Simulation summary

Ga<sub>2</sub>CS (R3m, no. 160), under uniaxial strain of +1% in the [0001] direction / PBE / lowest optical phonon frequency at Γ (imaginary shown as negative) 100.8 cm⁻¹
ZnMgSeTe (Pmm2, no. 25), +1.5% (001) biaxial strain / PBEsol / lowest optical phonon frequency at Γ (imaginary shown as negative) 55.83 cm⁻¹
PbSiP<sub>2</sub> (P3m1, no. 156), 4 GPa / LDA / lowest optical phonon frequency at Γ (imaginary shown as negative) 42.83 cm⁻¹
HfSiC2 (P63mc) / LDA / lowest optical phonon frequency at Γ (imaginary shown as negative) 46.02 cm⁻¹
CuH (P63mc) / CHGNet 0.3.0 (machine-learned potential) / lowest optical phonon frequency at Γ (imaginary shown as negative) 62.89 cm⁻¹
ordered Si<sub>0.5</sub>Ge<sub>0.25</sub>Sn<sub>0.25</sub> (P-4m2, no. 115) / GFN1-xTB (tight binding) / lowest optical phonon frequency at Γ (imaginary shown as negative) 36.88 cm⁻¹
WTi (P2<sub>1</sub>/m, no. 11), +1% (001) biaxial strain / EAM (force field) / lowest optical phonon frequency at Γ (imaginary shown as negative) 94.90 cm⁻¹
ordered Ge<sub>0.125</sub>Si<sub>0.875</sub> (Pmm2, no. 25), 3 GPa / GFN1-xTB (tight binding) / lowest optical phonon frequency at Γ (imaginary shown as negative) 87.04 cm⁻¹
CdO (P4/nmm, no. 129) / LDA / lowest optical phonon frequency at Γ (imaginary shown as negative) -211.0 cm⁻¹
Sb2SSeTe (R3m), +0.75% biaxial strain in the (0001) plane / PBE+D3(BJ) / lowest optical phonon frequency at Γ (imaginary shown as negative) 48.98 cm⁻¹
zinc blende AlP (F-43m, no. 216), ε<sub>biax</sub> = +1.6% in the (001) plane, all other strains zero / r2SCAN / lowest optical phonon frequency at Γ (imaginary shown as negative) 422.7 cm⁻¹
AlIn<sub>2</sub>N<sub>2</sub>Sb (P3m1, no. 156) / PET-OMat-S (machine-learned potential) / lowest optical phonon frequency at Γ (imaginary shown as negative) 28.71 cm⁻¹
Rb2Sn2O3 (R-3m) / PBE / lowest optical phonon frequency at Γ (imaginary shown as negative) 29.81 cm⁻¹
zinc blende ZnS, +4.5% [110]/[001] shear strain / WC / lowest optical phonon frequency at Γ (imaginary shown as negative) 284.7 cm⁻¹
SnCs<sub>2</sub>I<sub>6</sub> double perovskite / PET-OMAD-S (machine-learned potential) / lowest optical phonon frequency at Γ (imaginary shown as negative) 13.64 cm⁻¹
YGa2 (P6/mmm), +3% uniaxial strain along [0001] / MACE-MPA-0 (machine-learned potential) / lowest optical phonon frequency at Γ (imaginary shown as negative) 27.68 cm⁻¹
CdSbS<sub>2</sub>Br (C2/m, no. 12), +3% strain along the [100] axis, no transverse cell relaxation / r2SCAN / lowest optical phonon frequency at Γ (imaginary shown as negative) 29.87 cm⁻¹ / average ε<sub>∞</sub> 6.996 / long-wavelength refractive index n<sub>∞</sub> averaged over polarisation directions 2.645
NbTiN<sub>2</sub> (Pmm2, no. 25) / PET-MAD-S 1.6 (machine-learned potential) / lowest optical phonon frequency at Γ (imaginary shown as negative) 254.5 cm⁻¹
Ba2SbI (P4/mmm) / PET-MAD-S 1.6 (machine-learned potential) / lowest optical phonon frequency at Γ (imaginary shown as negative) 28.81 cm⁻¹
SnTiCa<sub>2</sub>O<sub>6</sub> (Fm-3m, no. 225) / MACE-MPA-0 (machine-learned potential) / lowest optical phonon frequency at Γ (imaginary shown as negative) -222.3 cm⁻¹
CuO (P42/mmc), -0.75% biaxial strain in the (001) plane / PBE / lowest optical phonon frequency at Γ (imaginary shown as negative) 174.7 cm⁻¹
ordered Mg<sub>0.25</sub>Zn<sub>0.75</sub>O (I-42m, no. 121), ε<sub>biax</sub> = +3% in the (100) plane, all other strains zero / rigid-ion Morse (force field) / lowest optical phonon frequency at Γ (imaginary shown as negative) 167.7 cm⁻¹
ZrHfO4 (P-4m2), +2% biaxial strain in the (001) plane / PBE / lowest optical phonon frequency at Γ (imaginary shown as negative) -54.84 cm⁻¹
Be3C2Ge (P63/mmc) / PET-OMat-S (machine-learned potential) / lowest optical phonon frequency at Γ (imaginary shown as negative) -279.5 cm⁻¹